Computed values

Q: What does r2SCAN meta-GGA give for SrRh2Se6 (P-31m, #162)?
A: The electronic DOS in a window of about ±0.2 eV centered on the Fermi energy is 0.397 states/eV per atom, the GH is 22.86 GPa, the Young's modulus (Voigt–Reuss–Hill average) is 62.23 GPa, the stiffness matrix element C11 is 116.6 GPa, the stiffness matrix element C12 is 68.91 GPa and the stiffness matrix element C13 is 51.99 GPa.

Q: What does optB86b-vdW give for Cd2Al3 (P-3m1, #164)?
A: The electronic DOS in a window of about ±0.2 eV centered on the Fermi energy is 0.381 states/eV per atom.

Task: estimate the DFT (PBEsol) result for CeCu2BiO2Se2 (P4mm, #99).
Answer: electronic DOS in a window of about ±0.2 eV centered on the Fermi energy 1.174 states/eV per atom, near-EF spin polarization 93.52 % and maximum local spin moment 0.741 Bohr magnetons

Q: What does r2SCAN meta-GGA give for Zr3ReAl3Si2 (P-62m, #189) (+2% uniaxial strain along [0001])?
A: The electronic DOS in a window of about ±0.2 eV centered on the Fermi energy is 0.507 states/eV per atom, the strain energy per atom is 4.005 meV atom⁻¹ and the uniaxial stress σ (positive in tension) is 3.832 GPa.

Q: What does WC+SOC give for Mg6Rh2Pt (P-3m1) (+2% biaxial strain in the (0001) plane, other dimensions held)?
A: The electronic DOS in a window of about ±0.2 eV centered on the Fermi energy is 0.313 states/eV per atom.

Task: estimate the DFT (PBEsol) result for La3Pt2N3P2 (I4/mmm, #139) (on the lattice of La3Ni2N3P2).
Answer: electronic DOS in a window of about ±0.2 eV centered on the Fermi energy 0.347 states/eV per atom

Q: What does BLYP give for IrPb2 (Fm-3m, #225)?
A: The electronic DOS in a window of about ±0.2 eV centered on the Fermi energy is 0.509 states/eV per atom, the Fermi velocity averaged over the Fermi surface is 6.558 10⁵ m/s, the GH is 19.93 GPa, the Young's modulus (Voigt–Reuss–Hill average) is 54.32 GPa, the stiffness matrix element C11 is 106.7 GPa and the stiffness matrix element C12 is 45.40 GPa.

Q: What does revTPSS give for plutonium (Pu) (Fddd, #70) (+2.4% biaxial strain in the (010) plane)?
A: The electronic DOS in a window of about ±0.2 eV centered on the Fermi energy is 2.150 states/eV per atom and the Fermi velocity averaged over the Fermi surface is 2.391 10⁵ m/s.

Q: What does DFT-LDA give for Y4AuAl3 (Pmm2)?
A: The electronic DOS in a window of about ±0.2 eV centered on the Fermi energy is 0.937 states/eV per atom.

Q: What does WC give for TaRhCu4 (F-43m)?
A: The electronic DOS in a window of about ±0.2 eV centered on the Fermi energy is 0.290 states/eV per atom.

Q: What does r2SCAN meta-GGA give for Hf4C3S (Cmmm, #65)?
A: The electronic DOS in a window of about ±0.2 eV centered on the Fermi energy is 0.218 states/eV per atom, the GH is 158.3 GPa, the Young's modulus (Voigt–Reuss–Hill average) is 383.2 GPa, the VRH Poisson's ratio is 0.210, the aggregate compressional wave velocity VP is 6.009 km s⁻¹ and the shear sound speed (polycrystalline) is 3.639 km s⁻¹.

Q: What does WC give for ScPt7 (Fm-3m, #225) (remark: doubtful)?
A: The electronic DOS in a window of about ±0.2 eV centered on the Fermi energy is 1.015 states/eV per atom.

Q: What does r2SCAN meta-GGA give for UNiSb2 (P4/nmm, #129) (remark: not the ground state)?
A: The electronic DOS in a window of about ±0.2 eV centered on the Fermi energy is 0.711 states/eV per atom, the near-EF spin polarization is 37.10 % and the maximum local spin moment is 2.408 Bohr magnetons.

Q: What does HSE06 hybrid DFT give for Sr2CoGe (R3m, #160) (+1% uniaxial strain along [0001])?
A: The electronic DOS in a window of about ±0.2 eV centered on the Fermi energy is 0.788 states/eV per atom.

Q: What does DFT (PBEsol) give for AuCuFe2O4 (P-6m2, #187) (remark: doubtful: it relaxed to a cell whose proportions differ from the given one's by over 8%)?
A: The electronic DOS in a window of about ±0.2 eV centered on the Fermi energy is 0.865 states/eV per atom, the near-EF spin polarization is -90.68 % and the maximum local spin moment is 1.013 Bohr magnetons.

Q: What does DFT-LDA give for NbPd2Au (R-3m, #166) (on the lattice of VPd2Au)?
A: The electronic DOS in a window of about ±0.2 eV centered on the Fermi energy is 0.695 states/eV per atom and the Fermi velocity averaged over the Fermi surface is 5.575 10⁵ m/s.

Q: What does DFT (PBEsol) give for Hf6AlGaN (P3m1)?
A: The electronic DOS in a window of about ±0.2 eV centered on the Fermi energy is 0.935 states/eV per atom.

Task: estimate the HSE06 hybrid DFT result for HfPt2Al (Fm-3m, #225).
Answer: electronic DOS in a window of about ±0.2 eV centered on the Fermi energy 0.425 states/eV per atom and Fermi velocity averaged over the Fermi surface 7.713 10⁵ m/s

Q: What does r²SCAN+SOC give for PdCuSn4 (P4/mmm) (+1.5% uniaxial strain along [001], other dimensions held)?
A: The electronic DOS in a window of about ±0.2 eV centered on the Fermi energy is 0.324 states/eV per atom, the strain energy per atom is 1.529 meV atom⁻¹ and the uniaxial stress σ (positive in tension) is 1.633 GPa.

Q: What does HSE06 hybrid DFT give for LaSb (P4/mmm) (on the lattice of PuSb) (remark: doubtful: it relaxed to a cell whose proportions differ from the given one's by over 8%)?
A: The electronic DOS in a window of about ±0.2 eV centered on the Fermi energy is 0.647 states/eV per atom and the Fermi velocity averaged over the Fermi surface is 4.027 10⁵ m/s.

Q: What does DFT (PBEsol) give for Ba2TaO4 (I4/mmm) (-1.6% uniaxial strain along [001])?
A: The electronic DOS in a window of about ±0.2 eV centered on the Fermi energy is 0.290 states/eV per atom, the strain energy per atom is 2.121 meV atom⁻¹ and the uniaxial stress σ (positive in tension) is -3.042 GPa.

Task: estimate the vdW-DF-cx result for Ca4RhGa3 (Pmm2).
Answer: electronic DOS in a window of about ±0.2 eV centered on the Fermi energy 0.595 states/eV per atom

Q: What does vdW-DF give for SnHg4S2Te3 (I4mm, #107)?
A: The electronic DOS in a window of about ±0.2 eV centered on the Fermi energy is 0.370 states/eV per atom.

Task: estimate the WC result for CaAuSb (P63mc, #186) (remark: doubtful: it relaxed to a cell whose proportions differ from the given one's by over 8%).
Answer: electronic DOS in a window of about ±0.2 eV centered on the Fermi energy 0.048 states/eV per atom

Q: What does MS2 give for NbWGaC (Pm, #6)?
A: The electronic DOS in a window of about ±0.2 eV centered on the Fermi energy is 0.452 states/eV per atom.

Q: What does r2SCAN meta-GGA give for AgZn5 (Cmmm, #65)?
A: The electronic DOS in a window of about ±0.2 eV centered on the Fermi energy is 0.275 states/eV per atom.

Task: estimate the DFT-LDA result for RuAl2 (Fm-3m, #225) (on the lattice of PtAl2).
Answer: electronic DOS in a window of about ±0.2 eV centered on the Fermi energy 0.425 states/eV per atom, Fermi velocity averaged over the Fermi surface 7.443 10⁵ m/s, GH 40.82 GPa, Young's modulus (Voigt–Reuss–Hill average) 108.8 GPa, stiffness matrix element C11 164.3 GPa and stiffness matrix element C12 79.79 GPa

Q: What does PBEsol+SOC give for Pd4In (Imma) (on the lattice of Au4In)?
A: The electronic DOS in a window of about ±0.2 eV centered on the Fermi energy is 0.963 states/eV per atom.

Task: estimate the TASK result for NaNi2In2 (C2/m) (on the lattice of SrNi2In2).
Answer: electronic DOS in a window of about ±0.2 eV centered on the Fermi energy 0.520 states/eV per atom

Task: estimate the DFT (PBEsol) result for Sc4CoAu2Ga (R-3m).
Answer: electronic DOS in a window of about ±0.2 eV centered on the Fermi energy 0.672 states/eV per atom, GH 37.69 GPa, Young's modulus (Voigt–Reuss–Hill average) 101.6 GPa, stiffness matrix element C11 166.5 GPa, stiffness matrix element C12 97.55 GPa and stiffness matrix element C13 71.09 GPa

Task: estimate the r2SCAN meta-GGA result for Mo4CrMn3 (P4/mmm, #123) (on the lattice of V4CrMn3).
Answer: electronic DOS in a window of about ±0.2 eV centered on the Fermi energy 0.918 states/eV per atom

Q: What does revTPSS give for Y2Pt3PdAl2 (P3m1) (-1.5% uniaxial strain along [0001])?
A: The electronic DOS in a window of about ±0.2 eV centered on the Fermi energy is 0.531 states/eV per atom.